First-principles data

According to r2SCAN+rVV10, Ni3CuGaGe3 (Pm) has a calculated bandgap energy of 0.00 eV.
At the HSE06 level, Li₅AsO (Pna2₁) shows a calculated bandgap energy of 2.53 eV.
At the r2SCAN level, SnPdGe (Pmn2₁) shows a calculated bandgap energy of 0.00 eV.
According to r2SCAN, zinc metasilicate (I4̄m2) has a calculated bandgap energy of 3.95 eV.